Compound	Symmetry	Method	Second-order elastic constant C44 [GPa]	ν_VRH	Isotropic aggregate VP [km s⁻¹]	Polycrystalline shear wave velocity [km s⁻¹]	Elastic Debye temperature θD [K]
NiRu3Mo2	P-6m2, hexagonal	SevenNet-l3i5 (machine-learned potential)	27.72	0.413	5.083	1.957	273.4
InNiLa2C	P4/mmm, tetragonal	PET-OMat-S (machine-learned potential)	32.23	0.371	3.927	1.780	211.4
Al5ZrTi2	I4/mmm, tetragonal	PET-OMAD-S (machine-learned potential)	96.36	0.212	7.035	4.252	551.1
Ga2RaH6	R3m, rhombohedral	PET-MAD-S 1.6 (machine-learned potential)	7.14	0.297	2.578	1.384	177.0
K6O2Se	P-31m	SevenNet-l3i5 (machine-learned potential)	10.01	0.315	4.332	2.253	237.2
In4NP2Bi	P3m1, trigonal	PET-MAD-S 1.6 (machine-learned potential)	12.36	0.371	3.723	1.685	192.3
Li2TiF6	P-31m	SevenNet-0 (machine-learned potential)	31.52	0.263	5.671	3.217	483.6
LaCo5Al2	I4/mmm	PET-OMat-S (machine-learned potential)	42.33	0.329	4.767	2.408	337.9